First-principles data

compound; space group; case; theory; result
VCo₃N; Pm3̄m; +1.5% biaxial strain parallel to (001); RPBE; net magnetic moment 0.98 μB per atom
CdHgSe2; P3m1; -1% biaxial strain in the (0001) plane; DFT-PBE; volume 30.0 Å³ per atom
potassium metaniobate (KNbO₃); Pm3̄m; -; PBE0@PBE; computed band gap 4.04 eV
ordered Ta₀.₅Nb₀.₅; Pm3̄m; constrained to the TaW lattice; MACE-MPA-0 (machine-learned potential); bulk modulus 271 GPa
indium(II) selenide (InSe); -; two-dimensional crystal; DFT-PBE; mean in-plane Young's modulus of the sheet 45.91 N/m
tetragonal Ruddlesden-Popper Sr₃Hf₂O₇; I4/mmm; under uniaxial strain of -2.4% in the [110] direction; DFT-PBE; computed smallest direct gap 3.929 eV
Fe₃PtNi₃; R3m; +2.4% biaxial strain parallel to (0001); DFT (LDA); net magnetic moment 1.49 μB per atom
ordered GeS₀.₅Se₀.₅; R3̄m; -; DFT (LDA); lowest optical phonon at the zone centre (negative if imaginary) -101.1 cm⁻¹